{"formula": "Sr3Zr2HfO9", "sg": "P4/mmm, tetragonal", "xc": "PBE", "remark": "doubtful", "hole conductivity effective mass (directional harmonic mean) [mₑ]": 1.283}
{"formula": "MgCd4Se3Te2", "sg": "R3m, rhombohedral", "xc": "PW91", "hole conductivity effective mass (directional harmonic mean) [mₑ]": 0.211}
{"formula": "Sr2HfSnO6", "sg": "I4/m, tetragonal", "xc": "PBEsol", "remark": "doubtful", "hole conductivity effective mass (directional harmonic mean) [mₑ]": 2.256}
{"formula": "BiIn2GaO6", "sg": "R3, rhombohedral", "xc": "vdW-DF", "hole conductivity effective mass (directional harmonic mean) [mₑ]": 2.542}
{"formula": "Zr5S9Se", "sg": "P3m1, trigonal", "xc": "PBE+D3(BJ)", "hole conductivity effective mass (directional harmonic mean) [mₑ]": 0.308}
{"formula": "TiSiC2", "sg": "P3m1", "xc": "WC", "remark": "doubtful", "hole conductivity effective mass (directional harmonic mean) [mₑ]": 0.701}
{"formula": "Cs4NiAs2Cl12", "sg": "R-3m, rhombohedral", "xc": "LDA", "hole conductivity effective mass (directional harmonic mean) [mₑ]": 1.257, "max. atomic spin moment m_s [Bohr magnetons]": 1.314}
{"formula": "SrSn3O4", "sg": "Cm, monoclinic", "xc": "LDA", "remark": "doubtful", "hole conductivity effective mass (directional harmonic mean) [mₑ]": 1.142}
{"formula": "Sn3S5Se", "sg": "P3m1, trigonal", "case": "uniaxial ε_[11-20] = +2%, ε_⊥ = 0", "xc": "PBE+D3(BJ)", "hole conductivity effective mass (directional harmonic mean) [mₑ]": 0.555, "E_strained − E_unstrained [meV atom⁻¹]": 3.219, "stress along the uniaxial loading direction (positive for tension) [GPa]": 2.254}
{"formula": "Ca2TiSnO6", "sg": "P4/mmm", "case": "at 6 GPa", "xc": "PBEsol", "remark": "doubtful", "hole conductivity effective mass (directional harmonic mean) [mₑ]": 1.120}
{"formula": "K2CuBiBr6", "sg": "Fm-3m, cubic", "xc": "GLLB-SC", "hole conductivity effective mass (directional harmonic mean) [mₑ]": 0.472}
{"formula": "Pb2ZrTiO6", "sg": "Pmm2", "xc": "mBJ", "remark": "doubtful", "hole conductivity effective mass (directional harmonic mean) [mₑ]": 0.624}